Calculations on the (30-31) face of Ga2Rh3La in P6/mmm with DFT-r2SCAN yield a surface energy of 1.62 J/m².
With DFT-r2SCAN, we obtain for GaZnLuO4 in C2/m a shear modulus of 66 GPa and a Young's modulus of 175 GPa.
Calculations on V5Ge in P42/mmc with DFT-r2SCAN yield a bulk modulus of 192 GPa.
With DFT-r2SCAN, we obtain for Al3Ni2Gd in P6/mmm a shear modulus of 75 GPa and a Young's modulus of 186 GPa.